HSE06+D3 run on Ga3SiCN3 (space group Pm, no. 6) finished: net spin moment = 0.00 μB per atom
r²SCAN run on Y3Ag (space group Pnma, no. 62) finished: net spin moment = 0.00 μB per atom
r²SCAN run on YSc2S4 (space group Cmmm, no. 65) finished: net spin moment = 0.00 μB per atom
r²SCAN run on orthorhombic GdAlO3 finished: net spin moment = 0.00 μB per atom
r²SCAN+rVV10 run on V5GaC2 (space group Immm, no. 71) finished: net spin moment = 0.00 μB per atom
r²SCAN run on TiWC2 (space group R-3m) finished: net spin moment = 0.00 μB per atom
r²SCANh run on BaGe2O5 (space group C2/c, no. 15) finished: net spin moment = 0.00 μB per atom
HSE06 run on clinopyroxene CaZnGe2O6 (space group C2/c) finished: net spin moment = 0.00 μB per atom
r²SCAN run on Y2PdGe (space group P2_1/m, no. 11) finished: net spin moment = 0.00 μB per atom
r²SCAN+rVV10 run on Ca2ZrO4 (space group Pbam, no. 55) finished: net spin moment = 0.00 μB per atom
r²SCAN run on BaAl2O(BO3)2 (space group R32, no. 155) finished: net spin moment = 0.00 μB per atom
r²SCAN run on ScHf5N5 (space group C2/m, no. 12) finished: net spin moment = 0.00 μB per atom
r²SCAN+rVV10 run on Ba5YO6 (space group C2/m, no. 12) finished: net spin moment = 0.00 μB per atom
r²SCANh run on Cu2CdGeTe3S (space group Cm) finished: net spin moment = 0.00 μB per atom
r²SCAN+rVV10 run on AuSbTe (space group C2/c) finished: net spin moment = 0.00 μB per atom
r²SCAN+rVV10 run on Ca3(AsO4)2 (space group P21/c) finished: net spin moment = 0.00 μB per atom